Simulation summary

cristobalite-like GeSe2 in I-42d, interstitial Au | DD-RSH-CAM (remark: a lower state may be missing; this method missed its lab check on levels) | zero phonon line (hole capture at charge 0) 2.34 eV | relaxation energy (hole capture at charge 0) 0.84 eV | mean phonon energy (hole capture at charge 0) 18 meV | lower bound on the Huang Rhys factor (hole capture at charge 0) 46.8 | classical barrier to nonradiative capture (hole capture at charge 0) 0.66 eV | emission peak if radiative (hole capture at charge 0) 1.49 eV
bare tetragonal SrTiO3(001), TiO2-ended, ordered monolayer of the thiol C12H26S (R-SH → RS* + H*, R = dodecyl, H* on a surface anion), 3-molecule cell, 4.95 molecules/nm² | BEEF-vdW on rev-vdW-DF2 geometries (remark: this kind of calculation missed its lab check; such changes were mostly too negative; protons moved, so the layer isn't quite the equation's product) | change in work function on coating (the step in the vacuum level, with no band bending) -0.32 eV
near-interface Ga dangling bond with three N back-bonds at Si3N4 on both polar faces of Al0.25Ga0.75N, 0.6 Å into the Al0.25Ga0.75N from interface 1, the metal face, (0001), of Al0.25Ga0.75N against Si3N4, total charge 0, reaction: Ga-H → bare Ga + H on a nearby anion | DFT-HSE06 (remark: one path at one site in one model; the products have a lower arrangement; not checked against measurements) | reaction energy (final less initial state) 1.69 eV
Si(100)-(2×1), with one H on each dimer atom, etch step (*Si)2(*SiH)SiH + CF3(g) → (*Si)2(*SiH)Si• + CHF3(g) (CF3• taking H), 1.18 nm² cell | RPBE//r²SCAN+rVV10 (remark: not checked against measurements) | adsorption energy before reaction (negative if bound) 0.16 eV | reaction energy (from the separated reactants to the separated products) -1.18 eV | reaction energy (from the separated reactants to the adsorbed products, before desorption) -1.01 eV | desorption energy of the gaseous product -0.17 eV